Compound & Space group & Functional & Result \\
\hline
TlF & Cmcm & r2SCAN+rVV10 & structural energy difference relative to the Pbcm form 21.60 meV per atom \\
AuSb$_{3}$O$_{6}$ & P2/m & r2SCAN & lowest Γ-point phonon frequency excluding acoustic modes (imaginary reported as negative) -143.3 cm-1 \\